Computed values

compound  system  method  remark  thermochemical reaction threshold ΔE(0 K) [eV]
the gas-phase ion-pair formation e⁻ + LuOCl → LuCl⁺ + O⁻ + e⁻  -  B2GP-PLYP-D3(BJ)//ωB97X-D3(BJ)  not checked against measurements  11.15
the gas-phase dissociative electron attachment e⁻ + BH3(PH3) → BH2(PH3)⁻ (rearranged) + H  -  CCSD(T)//ωB97X-D3(BJ)  not checked against measurements  0.97
gas-phase dissociative electron attachment e⁻ + CF3CF=CH2 → CF3 + CH2=CF⁻  parent molecule: 2,3,3,3-tetrafluoropropene  r²SCAN-D4//ωB97X-D3(BJ)  not checked against measurements  2.95
gas-phase dissociative ionization e⁻ + InMe2(AsH3) → InMe2⁺ + AsH3 + 2 e⁻  -  PBE0-D3(BJ)//ωB97X-D3(BJ)  not checked against measurements  6.02